r²SCAN predicts that an In atom (neighbours O at 2.07, 2.16, 2.21 and 2.52 Å; H at 1.76 Å; nearest metal Ga at 3.08 Å; 1.76 Å from the defect) at an O vacancy holding one H (charge +1; as H on metal; the missing O was bonded to 2 In and 1 Zn; nearest metals In at 2.1 Å, Zn at 2.5 Å, Zn at 2.6 Å, In at 2.7 Å and Zn at 3.2 Å) in non-crystalline In–Ga–Zn oxide with [In]:[Ga]:[Zn] = 2:1:2 (remark: such values missed their lab check, which had only other elements; a learned potential made the glass) has a QCC C_Q for In-115 of -388 MHz and an EFG asymmetry parameter η of 0.15.
r2SCAN with HSE06 band edges gives substitutional Re on the Zr site (Re_Zr) in hafnium zirconate in Cmmm a zero-phonon line for electron capture in charge state +1 of 2.82 eV, an E_rel (e⁻ capture at q = +1) of 0.94 eV, an avg. phonon energy (e⁻ capture at q = +1) of 81 meV, a lower bound on the Huang–Rhys factor S for electron capture in charge state +1 of 11.5, a classical energy barrier to non-radiative electron capture by the defect in charge state +1 of 0.95 eV and a PL FWHM (300 K, electron capture, initial charge +1) of 0.68 eV.